1. isolated O⁰–Hg⁰ atom pair, lowest electronic state found, relative to the separate atoms: scalar-relativistic LDA (remark: not checked against measurements) V(r = 1.1 Å) 38.42 eV, V(r = 1.2 Å) 21.75 eV, V(r = 1.3 Å) 11.52 eV, V(r = 1.4 Å) 5.380 eV, V(r = 1.5 Å) 1.814 eV, V(r = 1.6 Å) -0.143 eV
2. isolated Al⁰–Ag⁰ atom pair, lowest electronic state found, relative to the separate atoms: scalar-relativistic r²SCAN (remark: not checked against measurements) V(r = 0.2 Å) 10960.7 eV, V(r = 0.25 Å) 6727.3 eV, V(r = 0.3 Å) 4434.9 eV, V(r = 0.35 Å) 3093.8 eV, V(r = 0.4 Å) 2202.4 eV, V(r = 0.45 Å) 1580.3 eV
3. an isolated pair of neutral H and Mo atoms, lowest electronic state found, relative to the separate atoms: scalar-relativistic CCSD(T) (remark: not checked against measurements) V(r = 1.3 Å) -0.590 eV, V(r = 1.4 Å) -1.538 eV
4. isolated Mo⁰–Ba⁰ atom pair, lowest electronic state found, relative to the separate atoms: scalar-relativistic PBE0 (remark: not checked against measurements) V(r = 0.8 Å) 649.1 eV, V(r = 0.9 Å) 413.4 eV, V(r = 1 Å) 269.9 eV, V(r = 1.1 Å) 176.3 eV, V(r = 1.2 Å) 116.7 eV, V(r = 1.3 Å) 76.70 eV
5. isolated N⁰–Zr⁰ atom pair, lowest electronic state found, relative to the separate atoms: scalar-relativistic r²SCAN (remark: not checked against measurements) V(r = 0.45 Å) 803.2 eV, V(r = 0.5 Å) 597.0 eV, V(r = 0.6 Å) 345.3 eV, V(r = 0.7 Å) 201.1 eV
6. an isolated pair of neutral F and Tl atoms, lowest electronic state found, relative to the separate atoms: scalar-relativistic PBE0 (remark: not checked against measurements) V(r = 0.25 Å) 7057.3 eV, V(r = 0.3 Å) 4542.4 eV, V(r = 0.35 Å) 3060.6 eV, V(r = 0.4 Å) 2145.5 eV, V(r = 0.45 Å) 1544.8 eV, V(r = 0.5 Å) 1130.5 eV
7. an isolated pair of neutral Cr and Nb atoms, lowest electronic state found, relative to the separate atoms: scalar-relativistic ωB97M-V (remark: not checked against measurements) V(r = 0.6 Å) 920.0 eV, V(r = 0.7 Å) 525.6 eV, V(r = 0.8 Å) 292.8 eV, V(r = 0.9 Å) 166.0 eV, V(r = 1 Å) 95.57 eV, V(r = 1.1 Å) 54.95 eV
8. isolated P⁰–As⁰ atom pair, lowest electronic state found, relative to the separate atoms: scalar-relativistic PBE0 (remark: not checked against measurements) V(r = 1.1 Å) 52.73 eV, V(r = 1.2 Å) 33.29 eV, V(r = 1.3 Å) 19.73 eV, V(r = 1.4 Å) 10.44 eV, V(r = 1.5 Å) 4.254 eV, V(r = 1.6 Å) 0.292 eV
9. an isolated pair of neutral C and Cd atoms, lowest electronic state found, relative to the separate atoms: scalar-relativistic r²SCAN (remark: not checked against measurements) V(r = 0.45 Å) 821.6 eV, V(r = 0.5 Å) 616.2 eV, V(r = 0.6 Å) 346.4 eV, V(r = 0.7 Å) 197.2 eV, V(r = 0.8 Å) 116.3 eV, V(r = 0.9 Å) 71.20 eV
10. isolated Ne⁰–Sb⁰ atom pair, lowest electronic state found, relative to the separate atoms: scalar-relativistic PBE0 (remark: not checked against measurements) V(r = 0.5 Å) 999.5 eV, V(r = 0.6 Å) 568.4 eV, V(r = 0.7 Å) 346.5 eV, V(r = 0.8 Å) 222.3 eV, V(r = 0.9 Å) 143.0 eV, V(r = 1 Å) 89.67 eV
11. isolated Kr⁰–Re⁰ atom pair, lowest electronic state found, relative to the separate atoms: scalar-relativistic PBE0 (remark: not checked against measurements; lacks spin-orbit coupling, which matters here) V(r = 1.1 Å) 144.6 eV, V(r = 1.2 Å) 94.28 eV, V(r = 1.3 Å) 62.55 eV, V(r = 1.4 Å) 41.74 eV, V(r = 1.5 Å) 27.99 eV, V(r = 1.6 Å) 18.94 eV
12. isolated Be⁰–Sr⁰ atom pair, lowest electronic state found, relative to the separate atoms: scalar-relativistic PBE0 (remark: not checked against measurements) V(r = 0.1 Å) 10495.1 eV, V(r = 0.125 Å) 7255.5 eV, V(r = 0.15 Å) 5243.1 eV, V(r = 0.2 Å) 3027.5 eV, V(r = 0.25 Å) 1946.8 eV, V(r = 0.3 Å) 1347.3 eV
13. an isolated pair of neutral Li and Ni atoms, lowest electronic state found, relative to the separate atoms: scalar-relativistic ωB97M-V (remark: not checked against measurements) V(r = 0.07 Å) 10359.9 eV, V(r = 0.1 Å) 6078.9 eV, V(r = 0.125 Å) 4254.7 eV, V(r = 0.15 Å) 3118.0 eV, V(r = 0.2 Å) 1803.6 eV, V(r = 0.25 Å) 1107.7 eV
14. isolated Nb⁰–Au⁰ atom pair, lowest electronic state found, relative to the separate atoms: scalar-relativistic Hartree-Fock (remark: not checked against measurements) V(r = 1.4 Å) 43.69 eV, V(r = 1.5 Å) 28.93 eV, V(r = 1.6 Å) 19.39 eV, V(r = 1.8 Å) 8.582 eV, V(r = 2 Å) 3.364 eV, V(r = 2.2 Å) 0.857 eV
15. isolated Ti⁰–Ag⁰ atom pair, lowest electronic state found, relative to the separate atoms: scalar-relativistic MP2 (remark: not checked against measurements) V(r = 1.3 Å) 32.68 eV, V(r = 1.4 Å) 20.80 eV, V(r = 1.5 Å) 13.27 eV, V(r = 1.6 Å) 8.485 eV, V(r = 1.8 Å) 3.318 eV, V(r = 2 Å) 0.679 eV
16. isolated Ar⁰–Co⁰ atom pair, lowest electronic state found, relative to the separate atoms: scalar-relativistic Hartree-Fock (remark: not checked against measurements) V(r = 1.1 Å) 49.61 eV, V(r = 1.2 Å) 34.63 eV, V(r = 1.3 Å) 24.62 eV, V(r = 1.4 Å) 17.46 eV, V(r = 1.5 Å) 12.41 eV, V(r = 1.6 Å) 9.025 eV
17. isolated Se⁰–Rb⁰ atom pair, lowest electronic state found, relative to the separate atoms: scalar-relativistic LDA (remark: not checked against measurements) V(r = 1.3 Å) 48.12 eV, V(r = 1.4 Å) 32.11 eV, V(r = 1.5 Å) 21.51 eV, V(r = 1.6 Å) 14.47 eV, V(r = 1.8 Å) 5.816 eV, V(r = 2 Å) 1.339 eV
18. isolated Zr⁰–Bi⁰ atom pair, lowest electronic state found, relative to the separate atoms: scalar-relativistic r²SCAN (remark: not checked against measurements) V(r = 0.35 Å) 11119.5 eV, V(r = 0.4 Å) 7657.0 eV, V(r = 0.45 Å) 5363.8 eV, V(r = 0.5 Å) 3849.5 eV, V(r = 0.6 Å) 2134.2 eV, V(r = 0.7 Å) 1257.2 eV
19. isolated Li⁰–B⁰ atom pair, lowest electronic state found, relative to the separate atoms: scalar-relativistic Hartree-Fock (remark: not checked against measurements) V(r = 0.05 Å) 3296.7 eV, V(r = 0.07 Å) 2138.9 eV, V(r = 0.1 Å) 1316.6 eV, V(r = 0.125 Å) 957.3 eV, V(r = 0.15 Å) 729.8 eV, V(r = 0.2 Å) 460.8 eV
20. isolated He⁰–Li⁰ atom pair, lowest electronic state found, relative to the separate atoms: scalar-relativistic ωB97M-V (remark: not checked against measurements) V(r = 1.2 Å) 1.479 eV, V(r = 1.3 Å) 1.030 eV, V(r = 1.4 Å) 0.756 eV, V(r = 1.5 Å) 0.587 eV, V(r = 1.6 Å) 0.479 eV, V(r = 1.8 Å) 0.357 eV
21. an isolated pair of neutral Fe and Cu atoms, lowest electronic state found, relative to the separate atoms: scalar-relativistic CCSD(T) (remark: not checked against measurements) V(r = 1.3 Å) 19.23 eV, V(r = 1.4 Å) 11.82 eV, V(r = 1.5 Å) 7.178 eV, V(r = 1.6 Å) 4.200 eV, V(r = 1.8 Å) 0.978 eV, V(r = 2 Å) -0.393 eV
22. isolated Ne⁰–Kr⁰ atom pair, lowest electronic state found, relative to the separate atoms: scalar-relativistic ωB97M-V (remark: the same calculation in r2SCAN missed its lab check on noble gases' repulsion below 80 eV) V(r = 0.15 Å) 11870.5 eV, V(r = 0.2 Å) 6945.8 eV, V(r = 0.25 Å) 4404.5 eV, V(r = 0.3 Å) 2895.6 eV, V(r = 0.35 Å) 1971.4 eV, V(r = 0.4 Å) 1388.5 eV
23. an isolated pair of neutral He and Ta atoms, lowest electronic state found, relative to the separate atoms: scalar-relativistic MP2 (remark: not checked against measurements; lacks spin-orbit coupling, which matters here) V(r = 3.25 Å) 0.042 eV
24. isolated Ni⁰–Ru⁰ atom pair, lowest electronic state found, relative to the separate atoms: scalar-relativistic PBE0 (remark: not checked against measurements) V(r = 0.3 Å) 7881.4 eV, V(r = 0.35 Å) 5294.6 eV, V(r = 0.4 Å) 3667.9 eV, V(r = 0.45 Å) 2616.5 eV, V(r = 0.5 Å) 1920.9 eV, V(r = 0.6 Å) 1020.8 eV